First-principles data

am-InGaZnO₄, O atom (bonded to 3 In and 1 Ga at 1.91 to 2.40 Å), defect-free, melt-quenched sample 8 by HSE06 on r2SCAN geometries (remark: such values missed their lab check; a learned potential made the glass) → electric quadrupole coupling constant C_Q of the O-17 nucleus 4.00 MHz
a-InGaZnO (In:Ga:Zn = 1:1:4), O atom (bonded to 2 In, 1 Ga and 1 Zn; 3.92 Å from the defect) at interstitial H (charge -1; as H on metal; nearest metals Zn at 1.7 Å, Zn at 1.7 Å, In at 2.8 Å, Ga at 3.0 Å and Zn at 3.4 Å) by HSE06 on r2SCAN geometries (remark: such values missed their lab check; a learned potential made the glass; usually not the lowest form at this charge) → electric quadrupole coupling constant C_Q of the O-17 nucleus 4.26 MHz
a-InGaZnO (In:Ga:Zn = 1:2:1), O atom (of a hydroxyl; neighbours Ga at 1.87 Å (which has 4 O), In at 2.13 Å (5 O); H at 1.001 Å; 1.0 Å from the defect) at interstitial H (charge +1; as a hydroxyl; nearest metals In at 2.5 Å, Ga at 2.5 Å, In at 2.6 Å, Ga at 3.0 Å and Ga at 3.0 Å) by r²SCAN (remark: such values missed their lab check; a learned potential made the glass; includes a lasting rearrangement of the glass) → electric quadrupole coupling constant C_Q of the O-17 nucleus 7.22 MHz, EFG asymmetry parameter η 0.49
am-In₂O₃, O atom (bonded to 4 In; 3.19 Å from the defect) at an O vacancy (charge 0; the missing O was bonded to 3 In; nearest metals In at 1.5 Å, In at 1.8 Å, In at 3.0 Å, In at 3.6 Å and In at 3.7 Å) by r²SCAN (remark: such values missed their lab check; a learned potential made the glass) → electric quadrupole coupling constant C_Q of the O-17 nucleus 1.16 MHz, EFG asymmetry parameter η 0.86
amorphous oxide of In and Zn in the atomic ratio 1:2, O atom (bonded to 2 In and 2 Zn; 3.58 Å from the defect) at an O vacancy holding one H (charge +1; as H on metal; the missing O was bonded to 2 In and 2 Zn; nearest metals Zn at 1.9 Å, In at 2.1 Å, In at 2.3 Å, Zn at 2.9 Å and Zn at 3.5 Å) by r²SCAN (remark: such values missed their lab check; a learned potential made the glass) → electric quadrupole coupling constant C_Q of the O-17 nucleus 2.62 MHz, EFG asymmetry parameter η 0.77
amorphous oxide of In and Zn in the atomic ratio 1:5, O atom (bonded to 3 In and 1 Zn; 3.94 Å from the defect) at interstitial H (charge +1; as a hydroxyl; nearest metals Zn at 2.4 Å, Zn at 2.4 Å, Zn at 2.6 Å, Zn at 2.7 Å and Zn at 2.7 Å) by LAK on r2SCAN geometries (remark: such values missed their lab check; a learned potential made the glass) → electric quadrupole coupling constant C_Q of the O-17 nucleus 3.13 MHz
a-InGaZnO (In:Ga:Zn = 1:1:2), O atom (bonded to 1 In and 3 Zn at 1.94 to 2.14 Å), defect-free, melt-quenched sample 4 by r2SCAN with semicore states (remark: such values missed their lab check; a learned potential made the glass) → electric quadrupole coupling constant C_Q of the O-17 nucleus -1.45 MHz
amorphous oxide of Ga and Zn in the atomic ratio 1:5, O atom (bonded to 1 Ga and 3 Zn at 1.83 to 2.06 Å), defect-free, melt-quenched sample 2 by r²SCAN (remark: such values missed their lab check; a learned potential made the glass) → electric quadrupole coupling constant C_Q of the O-17 nucleus -2.74 MHz, EFG asymmetry parameter η 0.61